{"compound": "Sc-substituted polar orthorhombic ZrO₂ with Sc on 12.5% of cation sites and 3.12% of the O sites vacant to compensate it", "system": "film orientation (001), biaxial strain 0%, one Zr₂₈Sc₄O₆₂ SQS, switching path: uniform, via Pbcm, oxygen through the cation planes", "method": "r2SCAN+rVV10", "remark": "not checked against measurements", "polarization reversal barrier [meV per formula unit]": 169.0, "energy of the switched state relative to the initial state, with the dopant sites unchanged [meV per formula unit]": 12.7, "c-axis spontaneous polarization, half the polarization change on switching [μC cm⁻²]": 74.4}
{"compound": "Sr-substituted polar orthorhombic Hf₀.₅Zr₀.₅O₂ with Sr on 6.25% of cation sites and 3.12% of the O sites vacant to compensate it", "system": "(111) film under -2% biaxial strain, one quasirandom Hf₁₅Zr₁₅Sr₂O₆₂ supercell, lowest of the unconstrained polarization-reversal paths found, 32 f.u. reversed", "method": "r2SCAN+rVV10", "remark": "not checked against measurements; the path passes a structure below both polar states", "polarization reversal barrier [meV per formula unit]": 20.2}